## Cu2AsTeSe2 (Cmc21)
DFT (r2SCAN) results
ρ × λ (worst axis): 39.8 ×10⁻¹⁶ Ω m²

## FeLa3C4 (No. 12)
DFT (r2SCAN) results
ρ × λ (worst axis): 60.8 ×10⁻¹⁶ Ω m²

## ScTiTa2C4 (P2/m)
DFT (r2SCAN) results
ρ × λ (worst axis): 14.0 ×10⁻¹⁶ Ω m²

## AgRh2Sr5 (No. 140)
DFT (r2SCAN) results
ρ × λ (worst axis): 35.0 ×10⁻¹⁶ Ω m²

## Ga6Mn2Hf3 (No. 59)
DFT (r2SCAN) results
ρ × λ (worst axis): 50.1 ×10⁻¹⁶ Ω m²

## RhCo2YSi2 (No. 74)
DFT (r2SCAN) results
ρ × λ (worst axis): 58.3 ×10⁻¹⁶ Ω m²

## Co2Zr8Hf (No. 2)
DFT (r2SCAN) results
ρ × λ (worst axis): 29.7 ×10⁻¹⁶ Ω m²

## Sn6In2Mg3 (No. 2)
DFT (r2SCAN) results
ρ × λ (worst axis): 17.4 ×10⁻¹⁶ Ω m²

## La2Zn7Ga (P-4m2)
DFT (r2SCAN) results
ρ × λ (worst axis): 21.0 ×10⁻¹⁶ Ω m²

## Al2Pt2PdLa (No. 164)
DFT (r2SCAN) results
ρ × λ (worst axis): 22.5 ×10⁻¹⁶ Ω m²

## Zn2Cu5Mg (No. 123)
DFT (r2SCAN) results
ρ × λ (worst axis): 8.11 ×10⁻¹⁶ Ω m²

## Ag2CuSbTe4 (I-42m)
r²SCAN+rVV10 results
ρ × λ (worst axis): 70.1 ×10⁻¹⁶ Ω m²